Compound	Symmetry	Case	Method	Remark	Core-level O 1s binding-energy shift (relative to the same site in the perfect crystal) [eV]	Core-level O 1s binding-energy shift (relative to the mean over O's sites in the perfect crystal) [eV]
monoclinic HfO2	P21/c	interstitial W, charge 0, atom: O with 3 Hf at 2.13 to 2.17 Å and 1 W at 2.17 Å, 2.2 Å from the defect	PBEsol ΔSCF on r²SCAN geometries	such values missed their lab check; the ground state's spin is unsure	0.57	0.33